| formula | symmetry | functional | result | experiment |
|---|---|---|---|---|
| Sr2SiO4 | I4/mmm | DFT (r2SCAN) | crystallographic density Dx 5.28 g/cc; energy relative to competing phases 232 meV per atom; cohesive energy 5.87 eV atom⁻¹ | Sr2SiO4 (orthorhombic, Pnma): density = 4.5 g/cm³ (298 K) |
| Fe2VO4F | I41/amd | r2SCAN+U | crystallographic density Dx 3.92 g/cc; energy relative to competing phases 19 meV per atom | - |
| MnRhAl2 | I4/mmm | DFT (r2SCAN) | crystallographic density Dx 6.44 g/cc; energy relative to competing phases 53 meV per atom; cohesive energy 4.66 eV atom⁻¹; electronic density of states at the Fermi level N(EF) 0.38 per eV per atom | - |
| YCoO3 | Cc | DFT (r2SCAN) | crystallographic density Dx 5.30 g/cc; energy relative to competing phases 128 meV per atom; cohesive energy 5.97 eV atom⁻¹ | - |
| BaLa2Ga2As4 | P-1 | DFT (r2SCAN) | crystallographic density Dx 5.65 g/cc; cohesive energy 4.24 eV atom⁻¹ | - |
| BaZn4O5 | C2 | DFT (r2SCAN) | crystallographic density Dx 5.84 g/cc; energy relative to competing phases 109 meV per atom; cohesive energy 3.99 eV atom⁻¹ | - |
| TbMnSi | P4/nmm | DFT (r2SCAN) | crystallographic density Dx 6.90 g/cc; energy relative to competing phases -15 meV per atom; electronic density of states at the Fermi level N(EF) 0.40 per eV per atom | - |
| NaAuHfO3 | P21/c | DFT (r2SCAN) | crystallographic density Dx 8.82 g/cc; energy relative to competing phases 98 meV per atom; cohesive energy 5.55 eV atom⁻¹ | - |
| Zr3CO4 | Pnma | r2SCAN+rVV10 | crystallographic density Dx 6.53 g/cc; energy relative to competing phases 216 meV per atom; cohesive energy 7.52 eV atom⁻¹ | - |
| Li14Rh3Be2H11 | I4mm | DFT (r2SCAN) | crystallographic density Dx 2.57 g/cc; energy relative to competing phases 33 meV per atom; cohesive energy 2.80 eV atom⁻¹; electronic density of states at the Fermi level N(EF) 0.18 per eV per atom | - |
| Y2Ge3N4 | I-4m2 | DFT (r2SCAN) | crystallographic density Dx 5.94 g/cc; energy relative to competing phases 189 meV per atom; cohesive energy 5.08 eV atom⁻¹; electronic density of states at the Fermi level N(EF) 0.13 per eV per atom | - |
| Zr3Se5 | Cmc21 | r2SCAN+rVV10 | crystallographic density Dx 5.77 g/cc; energy relative to competing phases 0 meV per atom; cohesive energy 5.52 eV atom⁻¹; electronic density of states at the Fermi level N(EF) 0.47 per eV per atom | - |
| Ca2RuIn | P4/mmm | DFT (r2SCAN) | crystallographic density Dx 5.23 g/cc; cohesive energy 3.22 eV atom⁻¹; electronic density of states at the Fermi level N(EF) 0.611 per eV per atom | - |
| VOF | Fdd2 | r2SCAN+U | crystallographic density Dx 4.72 g/cc; energy relative to competing phases 19 meV per atom | VOF (rutile, P42/mnm): density = 4.41 g/cm³ (X-ray density, X-ray cell) |
| Pd4Hg4CdTe | P-4m2 | r2SCAN+rVV10 | crystallographic density Dx 12.16 g/cc; energy relative to competing phases 79 meV per atom; cohesive energy 2.69 eV atom⁻¹; electronic density of states at the Fermi level N(EF) 0.35 per eV per atom | - |
| Rb2SrCdI6 | I4/m | r2SCAN+rVV10 | crystallographic density Dx 4.30 g/cc; cohesive energy 2.81 eV atom⁻¹ | - |
| Fe15Pd | Pm-3m | DFT (r2SCAN) | crystallographic density Dx 8.19 g/cc; energy relative to competing phases 1 meV per atom; cohesive energy 4.65 eV atom⁻¹; electronic density of states at the Fermi level N(EF) 0.66 per eV per atom | - |
| CdZnO2 | P-4m2 | DFT (r2SCAN) | crystallographic density Dx 6.28 g/cc; energy relative to competing phases 74 meV per atom; cohesive energy 3.43 eV atom⁻¹ | - |
| MnCo3GaAl | P3m1 | DFT (r2SCAN) | crystallographic density Dx 7.80 g/cc; energy relative to competing phases 15 meV per atom; cohesive energy 4.29 eV atom⁻¹; electronic density of states at the Fermi level N(EF) 0.27 per eV per atom | - |
| Cu2BeGeSe4 | I-4 | r2SCAN+rVV10 | crystallographic density Dx 5.45 g/cc; energy relative to competing phases 7 meV per atom; cohesive energy 3.83 eV atom⁻¹ | - |
| BaCu2S2 | Pnma | r2SCAN+rVV10 | crystallographic density Dx 5.76 g/cc; energy relative to competing phases -9 meV per atom; cohesive energy 4.47 eV atom⁻¹ | - |
| Ca2OSe | P4/nmm | DFT (r2SCAN) | crystallographic density Dx 3.53 g/cc; energy relative to competing phases 74 meV per atom; cohesive energy 5.08 eV atom⁻¹ | - |
| Li12AgTi5Si6O29 | P4mm | hybrid DFT (HSE06) | crystallographic density Dx 3.20 g/cc; energy relative to competing phases 37 meV per atom | - |
| rhombohedral AgSbTe2 | - | r2SCAN+rVV10 | crystallographic density Dx 7.24 g/cc; cohesive energy 2.84 eV atom⁻¹; electronic density of states at the Fermi level N(EF) 0.246 per eV per atom | AgSbTe2 (Fm-3m): density = 7.12 g/cm³ (X-ray density) |